[GGA-PBEsol] beta-AuSe in C2/m, (010) surface, 7.5 Å film: electron work function = 5.16 eV
[GGA-PBE] As1 P1 Ru2 (010) in Pmc2_1, No. 26, 19.5-Å-thick slab: electron work function = 4.18 eV
[GGA-PBEsol] C1 Nb1 V1 (11-20) in P3m1, No. 156, 6.0-Å-thick slab: electron work function = 3.48 eV
[GGA-PBE] Nb3 Te4 (0001) in P6_3/m, No. 176, 9.1-Å-thick slab: electron work function = 4.41 eV
[GGA-PBE] HfNb3N4 in Imm2, (100) surface, 6.0 Å film: electron work function = 3.84 eV
[GGA-PBE] C2 Sc1 Ta1 (11-20) in R-3m, No. 166, 9.6-Å-thick slab: electron work function = 3.61 eV
[PW91] body-centered tetragonal indium metal (001), 9.1-Å-thick slab: electron work function = 3.92 eV [experiment: In (tetragonal, I4/mmm): work function 4.12 eV]
[GGA-PBE] Hf1 N2 Zr1 (11-20) in P-6m2, No. 187, 9.4-Å-thick slab: electron work function = 3.80 eV